Compound & System & Method & Remark & Result \\
\hline
α-cristobalite SiO2(101) bearing 2.4 OSiMe3 groups and 2.4 OH groups per nm² & reaction O-H* + WF6 → O-WF5* + HF (first ligand exchange), 1.63 nm² cell & transition-state theory on HSE06-D3(BJ)//r2SCAN+rVV10 with a ωB97M-V cluster correction & r2SCAN+rVV10 missed its lab check on barriers & decadic logarithm of the unimolecular rate constant (s⁻¹) for reaction of the adsorbed complex at 300 °C 2.2; decadic logarithm of the unimolecular rate constant (s⁻¹) for reaction of the adsorbed complex at 400 °C 3.6 \\
otherwise clean Ge(001)-2×1 & reaction CH3* → CH2* + H* (decomposition of an adsorbed fragment; the group's H moves to a surface Ge atom that is three or more bonds from its site) at the two atoms of one dimer (Ge-CH3 and Ge-H), 2.56 nm² cell & transition-state theory on r2SCAN+rVV10 & this method missed its lab check on barriers; a lower path may exist; may be too high, as neighbouring dimers tilt alike at a saddle & lg(k/s⁻¹) at 300 °C -11.3; lg(k/s⁻¹) at 400 °C -7.7; lg(k/s⁻¹) at 500 °C -5.0 \\
Si(100)-2×1 with the dangling bond of every dimer atom saturated by one F & etch step (*Si)2(*SiF)SnF + HF(g) → (*Si)2SnF2 + *SiHF (HF breaking the Sn-Si dimer bond; Sn in place of the reacting Si atom), 1.18 nm² cell & transition-state theory on r2SCAN+rVV10 & this method missed its lab check on barriers & decadic logarithm of the barrier-crossing rate constant in s⁻¹ from the adsorbed state at 25 °C -9.7; decadic logarithm of the barrier-crossing rate constant in s⁻¹ from the adsorbed state at 250 °C 0.1; decadic logarithm of the barrier-crossing rate constant in s⁻¹ from the adsorbed state at 600 °C 5.3 \\